Relaxed structures from a DFT study of a Ge dangling bond (backed by three Ge) near the interface of Al2O3 on Ge(001)

They can include metastable forms and reference structures, such as a clean host or a free molecule. Learned potentials proposed many of the starting structures, and made any amorphous part.

A reaction's end (Al52ClGe96H4O90, net moment 1 μB), relaxed in r2SCAN:
243
Lattice="11.3521 0 0 0 11.3521 0 0.9681 0.4424 29.8057" pbc="T T T"
O 8.522 8.768 0.088
Ge 5.019 10.584 0.43
Ge 2.064 1.967 0.518
Ge 4.399 4.238 0.485
Ge 7.49 1.429 0.701
Ge 10.587 4.883 0.724
Ge 1.069 6.543 0.813
Ge 7.461 7.463 0.834
Ge 9.882 9.726 0.879
Ge 3.351 0.327 1.895
Ge 5.977 2.942 1.917
Ge 0.291 3.037 1.906
Ge 3.074 5.743 1.953
Ge 5.825 8.806 1.979
Ge 8.844 5.861 2.095
Ge 0.24 8.478 2.071
Ge 8.771 0.066 2.205
Ge 1.755 10.126 3.219
Ge 4.463 7.257 3.329
Ge 10.286 1.559 3.386
Ge 7.338 4.417 3.368
Ge 4.636 1.602 3.499
Ge 1.753 4.306 3.456
Ge 7.328 10.001 3.546
Ge 10.184 7.235 3.618
Ge 0.36 0.137 4.775
Ge 8.8 2.978 4.777
Ge 5.927 5.857 4.778
Ge 3.08 8.682 4.759
Ge 5.977 0.133 4.909
Ge 3.154 2.947 4.899
Ge 0.309 5.745 4.862
Ge 8.764 8.644 4.972
Ge 4.549 4.429 6.249
Ge 1.691 7.24 6.23
Ge 4.515 10.05 6.238
Ge 10.246 10.105 6.246
Ge 1.732 1.518 6.284
Ge 7.416 1.566 6.267
Ge 10.215 4.357 6.252
Ge 7.337 7.198 6.303
Ge 8.833 0.151 7.687
Ge 0.28 2.946 7.671
Ge 5.966 2.988 7.653
Ge 3.118 5.831 7.66
Ge 8.796 5.772 7.666
Ge 0.264 8.639 7.656
Ge 5.931 8.656 7.678
Ge 3.131 11.442 7.686
Ge 4.563 1.529 9.076
Ge 10.235 1.552 9.118
Ge 1.702 4.385 9.089
Ge 7.389 4.37 9.083
Ge 4.518 7.245 9.082
Ge 10.198 7.207 9.092
Ge 1.685 10.041 9.071
Ge 7.385 10.067 9.093
Ge 5.969 5.828 10.435
Ge 3.102 2.905 10.488
Ge 8.784 2.948 10.507
Ge 11.629 5.802 10.525
Ge 3.08 8.637 10.486
Ge 8.778 8.619 10.522
Ge 5.996 11.505 10.533
Ge 11.657 11.464 10.494
Ge 4.572 4.367 11.782
Ge 10.196 4.349 11.918
Ge 7.325 7.199 11.942
Ge 4.487 10.076 11.862
Ge 10.232 10.064 11.891
Ge 1.7 1.481 11.979
Ge 7.425 1.559 12.002
Ge 1.678 7.262 11.953
Ge 3.146 5.727 13.178
Ge 5.966 3.07 13.303
Ge 8.767 5.754 13.327
Ge 5.834 8.65 13.283
Ge 11.543 2.855 13.355
Ge 11.641 8.748 13.389
Ge 3.164 11.433 13.421
Ge 8.873 11.433 13.386
Ge 1.721 4.313 14.56
Ge 4.693 1.539 14.714
Ge 4.446 7.129 14.671
Ge 10.138 7.289 14.653
Ge 7.251 10.087 14.653
Ge 7.474 4.278 14.861
Ge 10.278 1.437 14.992
Ge 1.731 10.087 14.983
Ge 11.635 5.799 15.802
Ge 2.994 2.782 15.996
Ge 6.25 6.058 15.98
Ge 8.527 8.574 16.013
Ge 6.463 0.571 16.083
Ge 8.343 2.338 16.191
Ge 2.749 8.151 16.161
Ge 0.636 0.371 16.564
O 7.428 7.25 16.674
O 1.356 6.968 16.776
H 10.94 5.04 16.945
O 1.67 1.934 17.028
Cl 4.015 11.102 17.183
O 9.11 9.483 17.361
O 3.38 3.641 17.528
O 6.084 3.186 17.595
O 3.62 8.239 17.623
O 5.69 5.904 17.697
O 8.732 2.504 17.954
O 11.643 11.05 18.113
Al 4.945 4.33 18.201
O 6.449 9.204 18.177
Al 1.784 3.187 18.545
H 5.088 1.136 18.647
Al 0.987 6.755 18.583
Al 6.558 7.393 18.553
Al 4.708 9.183 18.591
O 1.721 5.115 18.819
Al 7.073 2.522 18.893
O 11.399 3.073 18.997
Al 8.37 9.341 18.971
O 1.233 8.345 19.138
O 5.858 1.163 19.233
O 10.749 6.191 19.339
O 8.134 7.561 19.358
Al 11.673 9.788 19.386
Al 9.873 2.208 19.546
O 5.131 7.752 19.645
O 4.448 4.712 19.815
O 10.054 9.147 19.838
O 4.438 10.352 19.952
O 8.164 1.744 20.135
O 6.889 3.797 20.122
Al 11.147 4.57 20.079
O 7.728 10.568 20.085
O 2.522 2.995 20.178
Al 2.742 4.906 20.326
Al 9.771 7.418 20.329
Al 6.053 11.082 20.267
O 10.294 0.684 20.588
O 9.705 3.716 20.656
O 1.36 10.68 20.698
O 2.966 6.553 21.07
Al 3.086 10.464 21.115
Al 5.649 4.443 21.204
Al 8.568 0.327 21.319
O 1.069 4.923 21.283
Al 4.525 7.52 21.28
Al 8.148 3.201 21.38
Al 11.645 0.431 21.667
O 5.623 6.145 21.728
O 11.167 7.342 21.727
O 8.758 6.986 21.823
Al 2.707 2.412 21.87
Al 1.4 6.572 21.931
O 3.431 0.662 22.017
O 3.498 8.983 22.032
O 6.218 11.501 21.98
O 4.524 3.339 22.072
O 6.256 8.526 22.161
O 0.964 1.907 22.311
Al 7.059 6.969 22.325
O 8.589 1.764 22.457
O 7.251 4.292 22.462
O 8.501 10.385 22.696
Al 4.885 0.607 23.072
Al 10.021 7.109 23.064
Al 6.77 9.884 23.152
O 11.274 10.9 23.168
O 2.55 3.261 23.506
O 1.736 6.66 23.592
Al 4.27 3.488 23.832
Al 3.851 9.078 23.784
O 5.101 10.395 23.892
Al 0.868 2.699 24.045
O 7.383 6.475 24.006
Al 9.754 10.28 23.998
Al 8.797 1.879 24.165
Al 7.105 4.608 24.18
O 10.368 5.798 24.246
O 9.996 8.472 24.18
O 4.817 1.851 24.309
O 10.259 2.892 24.381
O 4.434 7.619 24.419
O 5.281 4.791 24.562
Al 1.04 10.923 24.576
O 7.347 2.768 24.654
Al 12.115 5.924 24.734
O 2.576 10.023 24.653
O 7.141 9.161 24.873
O 9.009 11.644 24.97
O 1.3 1.246 25.06
O 0.832 4.234 25.189
Al 9.929 4.384 25.389
Al 7.637 7.506 25.406
Al 4.902 6.36 25.462
O 11.19 10.087 25.588
O 8.157 4.723 25.728
Al 10.715 8.267 25.95
Al 5.162 1.501 26.057
O 12.02 6.991 26.145
O 6.565 0.412 26.195
Al 6.419 10.011 26.31
Al 7.292 3.254 26.4
O 9.046 7.669 26.432
Al 3.246 10.152 26.377
O 3.717 0.588 26.451
O 6.336 6.912 26.499
O 2.76 3.102 26.636
O 3.776 5.889 26.741
Al 8.39 11.73 26.726
Al 2.119 1.447 26.759
O 5.612 3.017 26.848
Al 0.91 3.836 26.967
O 2.764 8.51 26.973
O 4.879 9.62 26.993
O 8.455 2.169 27.066
O 10.444 4.034 27.052
O 1.692 10.973 27.231
Al 2.15 6.832 27.276
O 7.924 10.003 27.342
Al 11.262 10.589 27.441
O 11.949 2.171 27.521
O 9.992 0.415 27.555
Al 3.489 4.334 27.598
O 10.721 8.923 27.67
Al 10.141 2.283 27.8
O 1.784 5.083 27.866
Al 8.985 8.7 27.963
Al 6.393 6.841 28.3
Al 3.878 8.621 28.451
O 6.258 5.2 28.891
O 7.998 7.484 28.908
H 5.543 10.546 28.881
O 2.635 1.361 28.985
O 2.539 7.332 28.98
Al 2.131 11.049 29.001
O 5.24 7.795 29.101
H 10.973 5.062 29.155
O 11.764 10.824 29.314
O 3.963 3.774 29.367
O 9.676 2.582 29.496
O 3.284 9.924 29.475
O 7.327 0.751 29.689

A reaction's end (Al52ClGe96H4O90, net moment 1 μB), relaxed in r2SCAN:
243
Lattice="11.3521 0 0 0 11.3521 0 0.9681 0.4424 29.8057" pbc="T T T"
O 8.515 8.771 0.09
Ge 5 10.595 0.414
Ge 2.053 1.965 0.52
Ge 4.391 4.239 0.489
Ge 7.483 1.431 0.695
Ge 10.57 4.892 0.71
Ge 1.057 6.546 0.81
Ge 7.45 7.468 0.832
Ge 9.874 9.728 0.879
Ge 3.338 0.333 1.894
Ge 5.968 2.946 1.913
Ge 0.268 3.043 1.893
Ge 3.057 5.745 1.953
Ge 5.801 8.812 1.961
Ge 8.83 5.868 2.091
Ge 0.226 8.48 2.071
Ge 8.754 0.068 2.202
Ge 1.732 10.139 3.213
Ge 4.438 7.271 3.321
Ge 10.258 1.573 3.38
Ge 1.726 4.313 3.45
Ge 7.316 4.43 3.362
Ge 4.617 1.615 3.493
Ge 7.299 10.009 3.535
Ge 10.162 7.244 3.613
Ge 0.333 0.152 4.767
Ge 8.77 2.993 4.774
Ge 5.902 5.872 4.768
Ge 3.053 8.698 4.753
Ge 5.95 0.147 4.899
Ge 3.129 2.957 4.89
Ge 0.283 5.756 4.857
Ge 8.737 8.656 4.961
Ge 4.517 4.447 6.237
Ge 10.181 4.378 6.244
Ge 1.658 7.259 6.223
Ge 4.48 10.076 6.229
Ge 10.213 10.122 6.235
Ge 1.7 1.537 6.274
Ge 7.377 1.583 6.262
Ge 7.307 7.216 6.292
Ge 5.926 3.009 7.649
Ge 3.084 5.848 7.646
Ge 8.797 0.17 7.673
Ge 11.595 2.968 7.654
Ge 8.764 5.797 7.661
Ge 5.899 8.681 7.656
Ge 11.58 8.658 7.651
Ge 3.091 11.464 7.682
Ge 4.508 1.562 9.076
Ge 10.193 1.579 9.095
Ge 1.654 4.413 9.071
Ge 7.354 4.394 9.074
Ge 10.159 7.234 9.094
Ge 4.481 7.279 9.052
Ge 1.64 10.068 9.069
Ge 7.346 10.088 9.077
Ge 5.933 5.872 10.405
Ge 5.953 0.177 10.508
Ge 3.029 2.939 10.487
Ge 8.758 2.979 10.495
Ge 11.594 5.826 10.523
Ge 3.041 8.654 10.467
Ge 8.738 8.654 10.522
Ge 11.595 11.496 10.482
Ge 4.495 4.448 11.731
Ge 4.449 10.096 11.831
Ge 10.178 4.36 11.924
Ge 7.285 7.224 11.933
Ge 1.64 7.294 11.949
Ge 10.17 10.115 11.898
Ge 1.601 1.522 11.981
Ge 7.389 1.578 11.965
Ge 5.914 3.137 13.176
Ge 3.104 5.776 13.204
Ge 8.762 5.795 13.307
Ge 5.788 8.68 13.27
Ge 3.07 11.437 13.349
Ge 11.451 2.861 13.433
Ge 11.6 8.789 13.368
Ge 8.839 11.503 13.412
Ge 4.59 1.617 14.511
Ge 1.683 4.343 14.577
Ge 7.248 10.072 14.632
Ge 4.381 7.221 14.696
Ge 10.121 7.331 14.654
Ge 7.363 4.348 14.758
Ge 1.639 10.162 14.963
Ge 10.032 1.579 15.135
Ge 11.637 5.864 15.816
Ge 6.298 0.584 15.876
Ge 6.19 6.114 15.936
Ge 2.985 2.792 15.973
Ge 8.509 8.581 16.04
Ge 2.705 8.274 16.192
Ge 7.927 2.536 16.414
Ge 11.864 0.428 16.573
O 7.468 7.187 16.647
O 1.375 7.019 16.796
O 1.678 1.939 17.008
H 10.929 5.127 16.964
Cl 4.521 11.212 17.047
O 9.12 9.473 17.381
O 6.364 3.236 17.531
O 3.508 3.545 17.516
O 3.549 8.548 17.645
O 5.689 5.868 17.66
O 8.728 2.439 18.025
O 6.511 9.099 18.144
O 11.71 10.994 18.103
Al 5.058 4.246 18.185
Al 1.838 3.139 18.561
Al 1.013 6.714 18.601
Al 6.612 7.311 18.554
Al 4.813 9.137 18.66
O 1.801 5.086 18.774
H 2.999 0.912 19.049
Al 7.072 2.421 19.031
O 11.442 3.04 19.013
Al 8.361 9.316 18.996
O 1.231 8.291 19.199
O 5.817 1.274 19.26
O 10.78 6.141 19.344
O 8.175 7.508 19.36
Al 11.691 9.757 19.41
Al 9.911 2.174 19.583
O 5.167 7.673 19.632
O 4.523 4.656 19.783
O 10.061 9.123 19.848
O 4.487 10.331 19.94
O 6.964 3.803 20.14
Al 11.185 4.531 20.1
O 7.7 10.563 20.077
O 8.231 1.724 20.22
O 2.554 3.004 20.202
Al 6.041 11.257 20.227
Al 2.812 4.892 20.303
Al 9.808 7.385 20.334
O 10.332 0.631 20.59
O 9.767 3.68 20.706
O 1.386 10.641 20.716
O 3.034 6.525 21.073
Al 3.128 10.45 21.095
Al 5.693 4.402 21.205
O 1.126 4.923 21.256
Al 4.593 7.503 21.303
Al 8.586 11.632 21.337
Al 8.211 3.171 21.43
Al 11.676 0.4 21.681
O 5.667 6.098 21.728
O 11.2 7.314 21.726
O 8.79 6.962 21.832
Al 2.743 2.392 21.879
Al 1.451 6.562 21.918
O 3.46 0.641 22.021
O 3.529 8.966 22.024
O 6.242 11.471 22.005
O 4.554 3.325 22.082
O 6.255 8.467 22.166
O 0.992 1.882 22.319
Al 7.095 6.923 22.335
O 8.643 1.715 22.502
O 7.297 4.258 22.494
O 8.518 10.333 22.693
Al 4.907 0.581 23.085
Al 10.059 7.085 23.068
Al 6.77 9.861 23.12
O 11.287 10.876 23.181
O 2.575 3.239 23.515
O 1.756 6.639 23.586
Al 4.295 3.469 23.838
Al 3.859 9.055 23.78
O 5.111 10.365 23.904
O 7.405 6.446 24.02
Al 9.762 10.249 24
Al 0.893 2.675 24.054
Al 8.823 1.849 24.202
Al 7.129 4.581 24.203
O 10.026 8.445 24.187
O 4.835 1.831 24.32
O 10.392 5.773 24.253
O 10.283 2.868 24.411
O 4.44 7.594 24.418
O 5.303 4.769 24.577
Al 1.052 10.898 24.585
O 7.366 2.741 24.679
Al 12.141 5.901 24.732
O 2.588 9.999 24.658
O 7.157 9.139 24.863
O 9.025 11.605 24.989
O 1.318 1.221 25.069
O 0.859 4.214 25.197
Al 9.949 4.367 25.403
Al 7.654 7.492 25.407
Al 4.919 6.342 25.464
O 11.211 10.061 25.605
O 8.176 4.7 25.751
Al 10.736 8.244 25.957
Al 5.178 1.483 26.066
O 12.043 6.969 26.146
O 6.579 0.393 26.205
Al 6.43 9.99 26.294
Al 7.308 3.231 26.419
O 9.062 7.649 26.434
Al 3.263 10.132 26.376
O 3.732 0.568 26.459
O 6.349 6.902 26.502
O 2.775 3.079 26.648
O 3.793 5.872 26.746
Al 8.403 11.702 26.74
Al 2.134 1.425 26.765
O 5.626 2.997 26.866
Al 0.93 3.816 26.974
O 2.781 8.492 26.977
O 4.895 9.601 26.998
O 8.474 2.143 27.077
O 10.465 4.018 27.066
O 1.708 10.951 27.241
Al 2.167 6.813 27.278
O 7.93 9.977 27.343
Al 11.276 10.565 27.448
O 11.964 2.15 27.528
Al 3.508 4.316 27.6
O 10.005 11.741 27.573
O 10.736 8.897 27.684
Al 10.158 2.262 27.808
O 1.802 5.064 27.875
Al 8.996 8.68 27.96
Al 6.398 6.832 28.301
Al 3.89 8.608 28.455
O 6.252 5.192 28.894
O 8.005 7.47 28.91
H 5.527 10.571 28.858
O 2.646 1.345 28.993
O 2.547 7.321 28.983
Al 2.144 11.031 29.008
H 10.957 5.076 29.139
O 5.251 7.785 29.113
O 11.776 10.811 29.322
O 3.964 3.764 29.376
O 9.683 2.575 29.502
O 3.296 9.906 29.488
O 7.314 0.76 29.684

A reaction's end (Al52ClGe96H3O90), relaxed in r2SCAN:
242
Lattice="11.3521 0 0 0 11.3521 0 0.9681 0.4424 29.8057" pbc="T T T"
O 8.527 8.751 0.086
Ge 5.014 10.587 0.411
Ge 2.06 1.962 0.525
Ge 4.398 4.237 0.489
Ge 7.481 1.433 0.682
Ge 10.588 4.891 0.722
Ge 1.074 6.548 0.813
Ge 7.46 7.453 0.834
Ge 9.881 9.715 0.878
Ge 3.354 0.33 1.892
Ge 5.978 2.945 1.915
Ge 0.289 3.045 1.909
Ge 3.074 5.747 1.958
Ge 5.821 8.81 1.964
Ge 8.846 5.864 2.1
Ge 0.239 8.48 2.075
Ge 8.77 0.074 2.186
Ge 1.75 10.138 3.217
Ge 4.459 7.271 3.328
Ge 10.274 1.571 3.383
Ge 7.333 4.425 3.368
Ge 4.632 1.613 3.495
Ge 1.749 4.316 3.461
Ge 7.322 10.015 3.531
Ge 10.181 7.243 3.62
Ge 0.354 0.152 4.772
Ge 8.79 2.991 4.781
Ge 5.925 5.872 4.775
Ge 3.075 8.699 4.759
Ge 5.972 0.147 4.901
Ge 3.154 2.959 4.899
Ge 0.306 5.759 4.866
Ge 8.76 8.663 4.964
Ge 4.545 4.447 6.248
Ge 1.683 7.261 6.231
Ge 4.505 10.078 6.235
Ge 10.238 10.124 6.244
Ge 1.723 1.538 6.28
Ge 7.401 1.581 6.268
Ge 10.205 4.379 6.251
Ge 7.333 7.22 6.298
Ge 3.118 0.115 7.691
Ge 8.825 0.175 7.682
Ge 0.271 2.972 7.662
Ge 5.957 3.007 7.661
Ge 8.792 5.802 7.669
Ge 3.113 5.853 7.655
Ge 0.257 8.662 7.662
Ge 5.926 8.685 7.664
Ge 4.537 1.563 9.089
Ge 10.224 1.582 9.105
Ge 1.686 4.417 9.079
Ge 7.39 4.393 9.083
Ge 10.19 7.238 9.106
Ge 4.512 7.282 9.062
Ge 1.672 10.07 9.081
Ge 7.376 10.092 9.086
Ge 5.963 5.867 10.409
Ge 5.987 0.179 10.524
Ge 3.061 2.944 10.498
Ge 8.8 2.985 10.512
Ge 11.631 5.832 10.534
Ge 3.075 8.659 10.483
Ge 8.769 8.662 10.531
Ge 11.629 11.502 10.493
Ge 4.525 4.452 11.744
Ge 10.228 4.365 11.944
Ge 7.316 7.222 11.93
Ge 4.483 10.098 11.853
Ge 10.202 10.127 11.909
Ge 1.635 1.529 11.995
Ge 7.423 1.589 11.977
Ge 1.675 7.297 11.968
Ge 5.956 3.153 13.189
Ge 3.134 5.772 13.226
Ge 8.797 5.803 13.304
Ge 5.816 8.655 13.277
Ge 11.635 8.803 13.38
Ge 3.112 11.456 13.366
Ge 8.878 11.519 13.428
Ge 11.507 2.873 13.465
Ge 4.643 1.629 14.529
Ge 1.767 4.319 14.634
Ge 7.293 10.044 14.609
Ge 4.429 7.19 14.727
Ge 10.165 7.326 14.654
Ge 7.433 4.34 14.765
Ge 1.687 10.172 14.973
Ge 10.084 1.592 15.168
Ge 11.681 5.854 15.809
Ge 6.338 0.534 15.855
Ge 6.236 6.072 15.982
Ge 8.55 8.575 16.035
Ge 3.122 2.814 16.078
Ge 2.744 8.271 16.19
Ge 7.919 2.493 16.429
Ge 0.581 0.457 16.584
O 7.48 7.217 16.657
O 1.393 7.032 16.797
H 10.95 5.135 16.957
Cl 4.548 11.203 17.041
O 1.769 1.94 17.065
O 6.404 3.136 17.396
O 9.136 9.489 17.374
O 3.612 3.546 17.629
O 5.788 5.845 17.718
O 3.562 8.548 17.658
O 8.727 2.339 18.085
O 11.739 11.019 18.106
O 6.527 9.134 18.172
Al 5.267 4.228 18.404
Al 1.859 3.154 18.568
Al 0.993 6.752 18.584
Al 6.631 7.332 18.561
Al 4.821 9.159 18.665
O 1.711 5.088 18.797
Al 7.079 2.416 19.023
O 11.43 3.055 18.992
Al 8.363 9.36 18.983
O 5.825 1.277 19.247
O 1.229 8.318 19.198
O 10.762 6.188 19.336
O 8.183 7.556 19.377
Al 11.694 9.786 19.4
Al 9.896 2.212 19.564
O 5.178 7.695 19.637
O 6.632 3.968 19.737
O 4.387 4.77 19.835
O 10.062 9.171 19.851
O 4.475 10.357 19.942
Al 11.219 4.573 20.049
O 7.722 10.642 20.053
O 2.514 3.008 20.22
Al 6.035 11.273 20.224
Al 2.729 4.935 20.328
Al 9.806 7.431 20.329
O 8.143 1.887 20.375
O 10.285 0.68 20.565
O 9.805 3.725 20.718
O 1.376 10.686 20.709
Al 5.644 4.419 21.148
O 2.985 6.585 21.076
Al 3.116 10.459 21.099
O 1.091 4.972 21.282
Al 4.566 7.498 21.285
Al 8.559 11.645 21.363
Al 8.447 3.104 21.646
Al 11.639 0.43 21.667
O 5.666 6.104 21.739
O 11.186 7.376 21.724
O 8.792 6.967 21.822
Al 2.746 2.384 21.869
Al 1.425 6.624 21.924
O 3.469 0.644 22.02
O 3.528 8.981 22.026
O 6.284 11.506 22.003
O 4.595 3.28 22.068
O 6.259 8.495 22.148
O 0.986 1.89 22.328
Al 7.093 6.963 22.3
O 7.291 4.197 22.357
O 8.842 1.644 22.599
O 8.517 10.321 22.692
Al 4.926 0.593 23.071
Al 10.056 7.095 23.059
Al 6.777 9.858 23.131
O 11.285 10.88 23.17
O 2.596 3.245 23.498
O 1.739 6.699 23.591
Al 4.317 3.45 23.817
Al 3.87 9.059 23.776
O 5.127 10.372 23.888
O 7.419 6.426 23.97
Al 9.773 10.237 23.988
Al 0.92 2.685 24.055
Al 7.132 4.572 24.115
O 10.401 5.773 24.234
O 10.021 8.443 24.19
O 4.845 1.819 24.326
Al 8.883 1.818 24.311
O 10.31 2.884 24.444
O 4.453 7.592 24.408
O 5.324 4.76 24.537
O 7.39 2.746 24.593
Al 1.062 10.903 24.571
Al 12.15 5.913 24.725
O 2.601 10.007 24.653
O 7.157 9.109 24.858
O 9.04 11.551 25.02
O 1.335 1.225 25.063
O 0.895 4.229 25.189
Al 9.952 4.394 25.402
Al 4.921 6.329 25.448
Al 7.664 7.456 25.387
O 11.232 10.057 25.599
O 8.173 4.701 25.691
Al 10.739 8.244 25.952
Al 5.188 1.461 26.069
O 12.038 6.966 26.147
O 6.591 11.721 26.203
Al 7.318 3.231 26.348
Al 6.435 9.963 26.29
O 9.067 7.625 26.425
Al 3.259 10.134 26.376
O 3.737 0.566 26.472
O 6.358 6.872 26.483
O 2.78 3.083 26.668
O 3.788 5.868 26.728
Al 2.138 1.428 26.77
O 5.668 2.972 26.838
Al 8.406 11.665 26.758
O 8.524 2.136 26.938
Al 0.93 3.827 26.965
O 2.771 8.497 26.977
O 4.892 9.589 26.978
O 10.469 4.047 27.059
O 1.708 10.959 27.24
Al 2.161 6.821 27.276
O 7.928 9.948 27.347
Al 11.278 10.561 27.449
O 11.952 2.156 27.501
Al 3.484 4.335 27.618
O 9.997 11.731 27.601
O 10.732 8.893 27.673
Al 10.157 2.267 27.779
O 1.793 5.075 27.877
Al 9 8.653 27.958
Al 6.408 6.816 28.288
Al 3.898 8.605 28.445
O 6.246 5.181 28.883
O 8.016 7.445 28.909
H 5.538 10.556 28.859
O 2.626 1.35 28.998
O 2.566 7.313 28.981
Al 2.149 11.029 29.008
O 5.267 7.785 29.087
H 10.972 5.067 29.155
O 11.784 10.79 29.318
O 9.627 2.602 29.446
O 3.964 3.767 29.375
O 3.309 9.907 29.474
O 7.322 0.756 29.662
